DFT results

| Formula | Space group | Method | Remark | Energy of mixing from AlZrTe and AlZrSe in the P4/nmm structure [meV/atom] |
|---|---|---|---|---|
| ordered AlZrTe$_{0.5}$Se$_{0.5}$ | P4mm, no. 99 | BLYP | doubtful: it includes the strain energy of another functional's geometry | 4.169 |